{"compound": "In₆Se₃TeS₂", "space_group": "Cm, No. 8", "method": "PBE+D3", "remark": "doubtful: it includes the strain energy of another functional's geometry", "energy relative to the composition-weighted average of In₂SeS and In₂SeTe in their R3m forms [meV/atom]": -3.446}